rev-vdW-DF2 run on Hacac (enol) on bare ZrN(100), non-dissociative adsorption, θ = 0.73 nm⁻² finished: shortest bond from adsorbate O to surface Zr = 2.14 Å